Computed values

1. Si(OSiH₃)₃–CH₃ + HF (aqueous Si–C cleavage, low-k organosilicate cluster model), 3 added explicit waters, c(etchant) = 1 mol/L, associative path instead of the lowest path located: LC-ωPBE-D3(BJ)/SMD//B3LYP-D4 (remark: this method missed its lab check) Gibbs energy barrier at 25 °C (largest rise from the reactants or any minimum reached first) 181.3 kJ/mol
2. oxidation of the Ga–As bond in the GaAs cluster model Ga(OH)₂(H₂O)-AsH₂ by H₂O₂ in aqueous solution, extra explicit H2O: 3, etchant: 1 mol/L, path: alternative to lowest found, mechanism: multistep oxidation: DLPNO-CCSD(T)/CBS//B3LYP-D4 plus ωB97M-V/SMD solvation (remark: this method missed its lab check; the metal has fewer neighbors than in many solids, so may react far more easily than its film; the metal may hold too few waters; ωB97M-V's barriers on metals are below measured ones) Gibbs energy barrier at 25 °C (largest rise from the reactants or any minimum reached first) 96.1 kJ/mol
3. wet-etch step in which aqueous F⁻ breaks the Si-O bond of SiH(OH)₂-OSiH₃ (a cluster representing HSQ), 3 additional explicit water molecules, 1 M etchant, associative mechanism: ωB97M-V/SMD//B3LYP-D4 (remark: this method missed its lab check) Gibbs energy barrier at 25 °C (largest rise from the reactants or any minimum reached first) 53.4 kJ/mol, log10 of the Eyring rate per bond in s⁻¹ (25 °C, 1 mol/L of etchant) 3.4, log10 of the second-order Eyring rate constant per bond in L mol⁻¹ s⁻¹ (25 °C, dilute limit) 3.4
4. Ge-O scission by HCl (aqueous, Ge cluster model Ge(GeH₃)₃-OH), direct reaction with 1 M pre-associated etchant without forming an adduct, 3 extra explicit solvent waters: PBE0-D3(BJ)/SMD//B3LYP-D4 (remark: this method missed its lab check) Gibbs energy barrier at 25 °C (largest rise from the reactants or any minimum reached first, even off the path) 30.9 kJ/mol, log10 of the Eyring rate per bond in s⁻¹ (25 °C, 1 mol/L of preassociated etchant) 7.4